We ran r2SCAN on the (010) surface plane of LiAlH₄ (LAH) in #13 and found that its ionization energy is 6.20 eV. When Cr₄Cd₂TeS₇ in #160 is calculated with r2SCAN, the shear modulus is 32 GPa and the Young's modulus is 86 GPa. We ran r2SCAN on gamma-trilithium phosphate and found that its shear modulus is 44 GPa and its Young's modulus is 111 GPa. When LaSi3As5 in P-1 is calculated with r2SCAN+rVV10, the volume is 23.5 Å³/atom.